Compound, Symmetry, Case, Functional, Remark, Result
wurtzite Al0.67Sc0.33N(0001) thin-film capacitor with its top and bottom Mo(110) electrodes shorted together, -, "8 cation planes thick, ordered alloy with zigzag chains of the rarer cation, bcc Mo strained to fit the film, abrupt single-domain model, planes counted from the interface that the polarization points away from", r2SCAN+rVV10, not checked against measurements, density of states at the Fermi level in cation plane 1 0.042 per eV per cation; density of states at the Fermi level in cation plane 2 0.0045 per eV per cation; density of states at the Fermi level in cation plane 3 0.00059 per eV per cation; density of states at the Fermi level in cation plane 4 0.00010 per eV per cation; density of states at the Fermi level in cation plane 5 0.00027 per eV per cation; density of states at the Fermi level in cation plane 6 0.0013 per eV per cation
hexagonal AuMg3, P63cm, at the r2SCAN equilibrium geometry, LAK + Boltzmann transport with a constant relaxation time, the same calculation in r2SCAN missed its lab check on Hall coefficients for a constant mean free path; a component's sign depends on the scattering that is assumed; may not be converged, ordinary weak-field Hall coefficient at 295 K (negative if electron-like) (field along a) 1.74 ×10⁻¹⁰ m³/C; ordinary weak-field Hall coefficient at 295 K (negative if electron-like) (field along c) 0.369 ×10⁻¹⁰ m³/C; ordinary weak-field Hall coefficient at 295 K (negative if electron-like) (averaged over directions) 1.28 ×10⁻¹⁰ m³/C
Sn(NMe2)4 adsorbed on bare Rh(111), -, "molecular adsorption, coverage 1.01 nm⁻²", r2SCAN+rVV10, "this method missed its lab check; partly dissociated, with a bond stretched by over 18%; at best metastable, as a reacted form is lower in r2SCAN+rVV10", adsorption energy (negative if bound) -4.47 eV
a-InGaZnO4 (cooling rate 3 K/ps), -, "O atom (bonded to 1 In and 2 Ga; 2.58 Å from the defect) at an O vacancy holding one H (charge -1; as H on metal; the missing O was bonded to 3 In; nearest metals In at 1.9 Å, In at 1.9 Å, In at 2.0 Å, Zn at 2.9 Å and Ga at 3.5 Å)", r2SCAN, "not checked against measurements; a learned potential made the glass; metals trap two of the electrons, and in HSE06 such forms are almost never as stable as charge +1; includes a lasting rearrangement of the glass; without the cell's charged background, about 0.2 eV higher per unit of positive charge; with the core hole its sign may differ", initial-state O 1s binding-energy shift (relative to its element's mean in the defect-free film) 0.26 eV; initial-state O 1s binding-energy shift (relative to the same atom without the defect) -0.10 eV
the reaction TiF4* + H* → TiF3* + HF* on Si-terminated C49-TiSi2(021) (axes a < c < b), -, -, rev-vdW-DF2, this method puts whole depositions too far uphill; the surface itself rearranges, reaction energy (each species adsorbed separately) 0.57 eV
hexagonal Al3Hf4, P6/mmm, at the r2SCAN equilibrium geometry, LAK, -, ballistic conductance per area (across the (0001) plane) 0.455 ×10¹⁵ S/m²; ballistic conductance per area (across the (10-10) plane) 0.203 ×10¹⁵ S/m²; ballistic conductance per area (across the (11-20) plane) 0.208 ×10¹⁵ S/m²; ballistic conductance per area (across the (10-11) plane) 0.357 ×10¹⁵ S/m²
gas-phase dissociation TiCl2(NMe2)2⁻ → TiCl2(NMe2) + NMe2⁻, -, -, ωB97M-V//ωB97X-D3(BJ), not checked against measurements, dissociation energy at 0 K 4.14 eV
"GaN with dual cation substitution by Zn (16.7%) and Hf (16.7%) in the layered-hexagonal (h-BN-type) phase, layers held planar", -, "fully relaxed Ga32Zn8Hf8N48 supercell, one special quasi-random structure", HSE06 on r2SCAN+rVV10 geometries, this method missed its lab check, calculated band gap (counting any defect levels) 2.25 eV
(101)-oriented α-cristobalite SiO2 with a single-silanol surface concentration of 4.9 × 10¹⁴ cm⁻², -, "N atom (in C6H18HfN3; bonded to 2 H and Hf; accepting an H bond from O) of the adsorbed product of the step O-Hf(NEtMe)3* + NH3 → O-Hf(NH2)(NEtMe)2* + HNEtMe (earlier: Hf(NEtMe)4 binds at O-H and loses NEtMe as HNEtMe), adsorbate coverage of 0.61 per nm²", PBEsol ΔSCF on r2SCAN+rVV10 geometries, "its lab check passed, but had no case like this; the product may have lower forms", "core-level N 1s binding energy (from the vacuum level of the adsorbate-free surface, calibrated to one measured line) 403.48 eV"
gas-phase reaction Zn(NMe2)(OiPr) → Zn(NMe2) + OiPr, -, -, a collision-limit estimate on ωB97M(2)//PBE0-D3(BJ), not checked against measurements, log10 of an upper bound on the high-pressure rate constant in s⁻¹ (200 °C) -22.1; log10 of an upper bound on the high-pressure rate constant in s⁻¹ (300 °C) -14.8; log10 of an upper bound on the high-pressure rate constant in s⁻¹ (400 °C) -9.7
amorphous Ta2O5, -, "one H2 molecule, at one cell's lowest site, centred 2.59 Å from the nearest atom of the undisturbed glass, closest contact H to O 2.36 Å, at rest", r2SCAN+rVV10, a learned potential made the glass, harmonic wavenumber of the guest with the glass held still (highest mode) 4370 cm-1; harmonic wavenumber of the guest with the glass held still (2nd highest mode) 460 cm-1; harmonic wavenumber of the guest with the glass held still (3rd highest mode) 350 cm-1; harmonic wavenumber of the guest with the glass held still (4th highest mode) 250 cm-1; harmonic wavenumber of the guest with the glass held still (5th highest mode) 230 cm-1; harmonic wavenumber of the guest with the glass held still (6th highest mode) 190 cm-1
"GeH(SiH3)2-H + HF2⁻ (aqueous Ge-H cleavage, SiGe cluster model)", -, "extra explicit H2O: 3, etchant: 1 mol/L, pathway: direct, no adduct", DLPNO-CCSD(T)/CBS//B3LYP-D4 plus ωB97M-V/SMD solvation, this method missed its lab check; ωB97M-V's barriers for Ge and SiGe are far above those from measured etch rates, "Gibbs energy barrier at 25 °C (largest rise from the reactants or any minimum reached first) 153.6 kJ/mol; log10 of the Eyring rate per bond in s⁻¹ (25 °C, 1 mol/L of etchant) -14.1"
"Y on the Hf sublattice at the 180° domain boundary on (010) in polar orthorhombic HfO2 (Pca2_1, No. 29)", -, "with the tetragonal pattern kept and the polar layers in register, at -1% biaxial strain across the polar axis, charge -1, defect at (0, 0, 0) of the non-polar parent's cell, one defect per 53 Å² of wall, wall moving with oxygen staying in its cation tetrahedron", PBEsol on r2SCAN+rVV10 geometries, "not checked against measurements; uncorrected for its images' field, which can attract the wall", highest overall climb for the wall to pass the defect (easier direction) 0.406 eV; highest overall climb for the wall to pass the defect (harder direction) 0.510 eV
otherwise H-terminated Si(110), -, "reaction GeH3* + H* → GeH2* + H2(g) (elimination from an adsorbed fragment; the group's H leaves with the other site's H) at two bonded surface atoms (Ge-GeH3 and Ge-H), 1.25 nm² surface cell", rev-vdW-DF2//r2SCAN+rVV10, "not checked against measurements; may be too high, as the path was followed without spin", activation barrier 1.65 eV
polar orthorhombic (Pca21) Hf0.5Zr0.5O2, -, "(111) film at +2% biaxial strain, one quasi-random Hf16Zr16O64 cell, uniform polarization reversal with the polar and spacer layers swapping roles", r2SCAN+rVV10, not checked against measurements, spontaneous polarization (half the charge switched along c) 48.4 μC/cm²; spontaneous polarization (normal to the film) 27.6 μC/cm²
extra Mo atom in organosilicate glass (SiCOH) with one methyl group to each Si, -, "charge state +2, EF at midgap, averaged over the lowest-energy site of each cell", HSE06 on r2SCAN geometries, not checked against measurements; the glass is a bond-switching model, solution energy (against a free Mo atom) 0.10 eV